Computed values

1. the gas-phase reaction SiCl(CH3)3 + SiH(OSiH3)3 → Si(CH3)3(Si(OSiH3)3) + HCl, second reactant: a molecular model of a hydride; surface modeled: silica: ωB97X-D3(BJ) Si-Si distance (new bond in the first product) 2.32 Å, Si-Si Mayer bond order (new bond in the first product) 0.89, Hirshfeld charge q(Si) at the first product's reaction site 0.30 e, r_H–Cl (new bond in product 2) 1.28 angstrom, Mayer bond order of the new H-Cl bond in the second product 0.99
2. Br⁻ formation from gaseous GaH2Br by electron-induced ion-pair dissociation, leaving GaH2⁺: B2GP-PLYP-D3(BJ)//ωB97X-D3(BJ) (remark: not checked against measurements) thermodynamic threshold (T = 0 K) 7.69 eV
3. a free-standing (-111) film of 6 cation layers cut from monoclinic (P21/c) Hf0.5Zr0.5O2, Hf and Zr in alternate planes, bare, doped with 1 Si for Hf per 44 Å² cell, dopants in the second cation layer: one-shot HSE06 on r2SCAN+rVV10 orbitals and geometries (remark: the same calculation in r2SCAN+rVV10 missed its lab check) ΔE_seg of Si from the film centre (favourable if < 0) 0.007 eV per Si
4. self-trapped holes (a peroxide at charge +2) in amorphous In-Zn oxide (In:Zn = 1:2), charge +2, as a peroxide ion, with O bonded to Zn at 2.05 Å, Zn at 2.06 Å, Zn at 2.24 Å, and O bonded to Zn at 1.89 Å, Zn at 2.03 Å: r2SCAN (remark: a learned potential made the glass; the holes would rather be in the valence band) length of the O-O bond 1.497 angstrom, harmonic wavenumber of the highest localised defect vibration (host immobilised) 832 cm⁻¹, average Bader charge of those O atoms -0.70 e